transition-state theory on r2SCAN+rVV10 gives the etch step CH3Cl(g) → CH3 (on 1 Ti) + Cl (on 1 Ti) (CH3Cl breaking its C-Cl bond) on bare TiN(100) (1.16 nm² cell) (remark: not checked against measurements; its electronic state is in doubt) a log10 of the rate of crossing the barrier in s⁻¹ (from the gas at 1 Torr, per free site, 250 °C) of 4.5, a log10 of the rate of crossing the barrier in s⁻¹ (from the gas at 1 Torr, per free site, 600 °C) of 4.1, a log10 of the rate constant of crossing the barrier in s⁻¹ (from the adsorbed state, 25 °C) of 7.5, a log10 of the rate constant of crossing the barrier in s⁻¹ (from the adsorbed state, 250 °C) of 10.0 and a log10 of the rate constant of crossing the barrier in s⁻¹ (from the adsorbed state, 600 °C) of 11.4.
transition-state theory on ωB97M-V//r2SCAN+rVV10 predicts that the reaction N2H4 → NHNH2* + H* (dissociative adsorption) on bare InP(110) (1.47 nm² cell) (remark: r2SCAN+rVV10 missed its lab check on barriers) has a log10 of the rate of crossing the barrier in s⁻¹ (from the gas at 1 Torr, per free site, 400 °C) of -1.6, a log10 of the rate constant of crossing the barrier in s⁻¹ (from the adsorbed state, 100 °C) of -9.7, a log10 of the rate constant of crossing the barrier in s⁻¹ (from the adsorbed state, 200 °C) of -5.2, a log10 of the rate constant of crossing the barrier in s⁻¹ (from the adsorbed state, 300 °C) of -2.2 and a log10 of the rate constant of crossing the barrier in s⁻¹ (from the adsorbed state, 400 °C) of -0.2.
transition-state theory on r2SCAN+rVV10 gives the reaction Ge2H6(g) → GeH3* + GeH3* (dissociative adsorption) at the two atoms of one dimer (bare Si and bare Si) on otherwise hydrogen-covered Si0.75Ge0.25(001)-(2×1) surface (2.41 nm² supercell) (remark: this method missed its lab check on barriers; a lower path may exist; a structure isn't fully relaxed; one random arrangement of the alloy) a log10 of the rate of crossing the barrier in s⁻¹ (from the gas at 1 Torr, per free site, 400 °C) of -0.5, a log10 of the rate of crossing the barrier in s⁻¹ (from the gas at 1 Torr, per free site, 600 °C) of 0.2, a log10 of the rate of crossing the barrier in s⁻¹ (from the gas at 1 Torr, per free site, 800 °C) of 0.7, a log10 of the rate of crossing the barrier in s⁻¹ (from the gas at 1 Torr, per free site, 1000 °C) of 1.1, a log10 of the rate constant of crossing the barrier in s⁻¹ (from the adsorbed state, 400 °C) of 7.1 and a log10 of the rate constant of crossing the barrier in s⁻¹ (from the adsorbed state, 600 °C) of 8.6.
transition-state theory on rev-vdW-DF2//r2SCAN+rVV10 predicts that the ligand transfer F* + SiCl2(CH3)2 → Cl* + SiFCl(CH3)2, which hands Cl to a top Hf atom (originally bonded to 6 F) on amorphous-state HfOF2 (1.39 nm² supercell) (remark: r2SCAN+rVV10 missed its lab check on barriers; one site of one small amorphous model; the barrier may be largely the molecule's release from another site) has a log10 of the rate of crossing the barrier in s⁻¹ (from the gas at 1 Torr, per free site, 150 °C) of -3.9, a log10 of the rate of crossing the barrier in s⁻¹ (from the gas at 1 Torr, per free site, 250 °C) of -3.2, a log10 of the rate of crossing the barrier in s⁻¹ (from the gas at 1 Torr, per free site, 350 °C) of -2.6, a log10 of the rate constant of crossing the barrier in s⁻¹ (from the adsorbed state, 150 °C) of 0.7, a log10 of the rate constant of crossing the barrier in s⁻¹ (from the adsorbed state, 250 °C) of 2.8 and a log10 of the rate constant of crossing the barrier in s⁻¹ (from the adsorbed state, 350 °C) of 4.2.
transition-state theory on ωB97M-V//r2SCAN+rVV10 predicts that the reaction O-Co(iPr-amd)* + H2 → O-CoH* + HiPr-amd (co-reactant's ligand exchange; following O-H* + Co(iPr-amd)2 → O-Co(iPr-amd)* + HiPr-amd; the grafted Co is bonded to one O and one OH of the surface; iPr-amd = N,N'-diisopropylacetamidinato) on α-cristobalite SiO2(101) with 4.9 single silanols per nm² (1.63 nm² cell) (remark: r2SCAN+rVV10 missed its lab check on barriers; the products lie above the transition state; the reference surface isn't in its lowest form; the reference surface relaxed to a lower form) has a log10 of the rate of crossing the barrier in s⁻¹ (from the gas at 1 Torr, per free site, 100 °C) of -5.1, a log10 of the rate of crossing the barrier in s⁻¹ (from the gas at 1 Torr, per free site, 200 °C) of -3.3, a log10 of the rate of crossing the barrier in s⁻¹ (from the gas at 1 Torr, per free site, 300 °C) of -2.1 and a log10 of the rate of crossing the barrier in s⁻¹ (from the gas at 1 Torr, per free site, 400 °C) of -1.2.
transition-state theory on ωB97M-V//r2SCAN+rVV10 gives the reaction SiH4(g) → SiH3* + H* (dissociative adsorption) at two atoms of one trimer (bare As and bare As) on clean GaAs (111)B substrate with the (2×2) surface structure (1.66 nm² supercell) (remark: r2SCAN+rVV10 missed its lab check on barriers; a lower path may exist) a log10 of the rate of crossing the barrier in s⁻¹ (from the gas at 1 Torr, per free site, 400 °C) of -12.2, a log10 of the rate of crossing the barrier in s⁻¹ (from the gas at 1 Torr, per free site, 550 °C) of -9.3, a log10 of the rate of crossing the barrier in s⁻¹ (from the gas at 1 Torr, per free site, 700 °C) of -7.3, a log10 of the rate constant of crossing the barrier in s⁻¹ (from the adsorbed state, 400 °C) of -5.6, a log10 of the rate constant of crossing the barrier in s⁻¹ (from the adsorbed state, 550 °C) of -2.5 and a log10 of the rate constant of crossing the barrier in s⁻¹ (from the adsorbed state, 700 °C) of -0.3.
transition-state theory on ωB97M-V//r2SCAN+rVV10 predicts that the ligand transfer F* + SiCl4 → Cl* + SiFCl3, which hands Cl to a top In atom (originally bonded to 6 F; already with 2 Cl in place of as many F) on InF3(01-12) slab (1.17 nm² supercell) (remark: r2SCAN+rVV10 missed its lab check on barriers; a higher saddle may lie on the way; the saddle covers only a later part of the step) has a log10 of the rate of crossing the barrier in s⁻¹ (from the gas at 1 Torr, per free site, 150 °C) of -10.2, a log10 of the rate of crossing the barrier in s⁻¹ (from the gas at 1 Torr, per free site, 250 °C) of -8.0, a log10 of the rate of crossing the barrier in s⁻¹ (from the gas at 1 Torr, per free site, 350 °C) of -6.5, a log10 of the rate constant of crossing the barrier in s⁻¹ (from the adsorbed state, 150 °C) of -3.4, a log10 of the rate constant of crossing the barrier in s⁻¹ (from the adsorbed state, 250 °C) of -0.3 and a log10 of the rate constant of crossing the barrier in s⁻¹ (from the adsorbed state, 350 °C) of 1.8.
transition-state theory on HSE06-D3(BJ)//r2SCAN+rVV10 predicts that the ligand transfer O* + SOCl2 → O-SOCl* + Cl*, which hands Cl to a top Sc atom (originally bonded to 5 O) on clean bixbyite Sc2O3(111) (1.67 nm² supercell) (remark: not checked against measurements; the ligand ends on another atom) has a log10 of the rate of crossing the barrier in s⁻¹ (from the gas at 1 Torr, per free site, 350 °C) of 4.4, a log10 of the rate constant of crossing the barrier in s⁻¹ (from the adsorbed state, 150 °C) of 6.0, a log10 of the rate constant of crossing the barrier in s⁻¹ (from the adsorbed state, 250 °C) of 7.2 and a log10 of the rate constant of crossing the barrier in s⁻¹ (from the adsorbed state, 350 °C) of 8.1.